DFT results

With DD-r2SCAN, we obtain for the (Ca_{Hf} + v_{O}) complex in monoclinic HfO₂ (on the O site with 3 Hf neighbours at a mean 2.08 Å, net spin 1 μB at charge +1 and 0 μB at charge 0) (remark: one charge is never the lowest (negative U)) a mass-weighted lattice relaxation ΔQ between the +1 and 0 charge states of 3.28 amu^½ Å and a largest atomic displacement between the +1 and 0 charge states of 0.24 Å.